otherwise H-covered Si(110), reaction Si3H8(g) → Si3H7* + H* (dissociative adsorption) at two bonded surface atoms (bare Si and bare Si), 1.25 nm² cell / transition-state theory on HSE06-D3(BJ)//r2SCAN+rVV10 (remark: r2SCAN+rVV10 missed its lab check on barriers) / log_10 k(800 °C) for barrier crossing by the adsorbed reactant (k in s⁻¹) 10.1 / log_10 k(1000 °C) for barrier crossing by the adsorbed reactant (k in s⁻¹) 10.4